Simulation summary

- pristine TiN(100), reaction [C2H5O]* + Ru(chd)(CO)3 → [C2H5O]Ru(chd)(CO)2* + CO (Ru(chd)(CO)3 = tricarbonyl(1,3-cyclohexadiene)ruthenium) at a full inhibitor layer of ethanol (bound by EtOH → C2H5O* + ½ H2; 6.7 per nm²), supercell area of 1.78 nm²: optB88-vdW//r2SCAN+rVV10 (remark: not checked against measurements; from a constrained structure, not a true saddle; its electronic state is in doubt) Ea from the adsorbed state 5.79 eV
- amorphous HfO2 surface with an OH density of 6.7 nm⁻², reaction [C3H3N2]H* + Hf(NMe2)4 → [C3H3N2]Hf(NMe2)3* + HNMe2 (Hf(NMe2)4 = tetrakis(dimethylamido)hafnium) at a full inhibitor layer of imidazole (bound by imidazole + OH* → C3H3N2* + H2O; 3.3 per nm²), less one molecule per cell,, supercell area of 1.19 nm²: HSE06-D3(BJ)//r2SCAN+rVV10 (remark: not checked against measurements; one patch of a glass that a learned potential made; other bonds change too) reaction energy with the products still adsorbed, referenced to the separated reactants -2.16 eV, E(separated products) − E(separated reactants) -1.76 eV
- clean W(110), reaction Ru(EtCp)2 → C14H17Ru* + H* (by C-H scission; Ru(EtCp)2 = bis(ethylcyclopentadienyl)ruthenium) at a full inhibitor layer of aniline (bound by aniline → C6H6N* + ½ H2; 2.7 per nm²), 1.48 nm² supercell, gas pressure 10 Pa: transition-state theory on r2SCAN+rVV10 (remark: not checked against measurements; the inhibitors move aside, over an unknown barrier; with estimated vibrations) Arrhenius activation energy for reaction from the adsorbed state (250 °C) 1.09 eV, log10(ν / s⁻¹) of the reaction out of the adsorbed state at 250 °C 12.6, base-10 logarithm of the unimolecular rate constant from the adsorbed state in s⁻¹ at 250 °C 2.1, log10 of the rate constant of the reverse reaction in s⁻¹ at 250 °C 3.4, log10 of the reactive uptake coefficient at 250 °C -7.3
- amorphous SiO2 surface with an OH density of 4.1 nm⁻², reaction Ru(tmm)(CO)3 → Ru(tmm)(CO)2* + CO (Ru(tmm)(CO)3 = tricarbonyl(trimethylenemethane)ruthenium) at a full inhibitor layer of octylphosphonic acid (bound by OctPO3H2 + OH* → PC8H18O3* + H2O; 4.1 per nm²), less one molecule per cell,, 1.45 nm² supercell, gas pressure 10 Pa: transition-state theory on ωB97M-V//r2SCAN+rVV10 (remark: not checked against measurements; a higher saddle may lie on the way; from a constrained structure, not a true saddle; one patch of a glass that a learned potential made; the reference layer relaxed to a lower form; the separated products may be too high; the slab has a lower form; with estimated vibrations) log10 of the site-normalised net rate (s⁻¹) at 150 °C, parallel reactions not considered -22.3, log10 of the site-normalised net rate (s⁻¹) at 250 °C, parallel reactions not considered -18.4, log10 of the site-normalised net rate (s⁻¹) at 350 °C, parallel reactions not considered -15.7